Simulation summary

Crystal, Symmetry, Case, Theory, Remark, Surface energy [J/m²]
Sn2AuLi2(001) slab, I41/amd, 9.8 Å slab, PBEsol+D3, doubtful: it includes the strain energy of another functional's geometry, 1.29
Gd2SCl4(001) slab, C2/c, 3.4 Å slab, MACE-MPA-0 (machine-learned potential), -, 0.36
Mn2Zn5, C2/c, "(110) surface, 8.6 Å film", PET-OMat-S (machine-learned potential), not the ground state, 1.13
MnCuSrGe2(100) slab, I-4m2, 4.2 Å slab, HISS, doubtful: it includes the strain energy of another functional's geometry, 0.97
BaTeSe2, C2/c, "(001) surface, 7.2 Å film", PBEsol, -, 0.27
Ta3Se4, P63/m, "(0001) surface, 8.5 Å film", PBEsol, -, 1.15
MnCrSb2O8(010) slab, Cmmm, 9.9 Å slab, HSE06, not the ground state; doubtful: it includes the strain energy of another functional's geometry, 0.52
Zn2Hg2CdTe5(100) slab, C2, 15.0 Å slab, PBEsol, -, 0.46
pyrite PdSe2(010) slab, -, 12.0 Å slab, optB88-vdW, doubtful: it includes the strain energy of another functional's geometry, 0.33
CdTlSbBr6(11-20) slab, P312, 7.1 Å slab, PBEsol, -, 0.10
Ga5InMg6(010) slab, C2/m, 19.3 Å slab, r²SCAN, -, 0.75
AlLa2Si(010) slab, Pmc21, 6.1 Å slab, r²SCAN, -, 1.07
ZrHf2Sc3N6(010) slab, C2/m, 14.3 Å slab, TM, doubtful: it includes the strain energy of another functional's geometry, 3.30
Sn2Pd2Ba(100) slab, P4/nmm, 4.7 Å slab, r²SCAN, -, 0.73
Ga2NAs(11-20) slab, R3m, 5.4 Å slab, PET-OMAD-S (machine-learned potential), -, 0.50
GaAgTe2(11-20) slab, R3m, 8.9 Å slab, HSE06, doubtful: it includes the strain energy of another functional's geometry, 0.07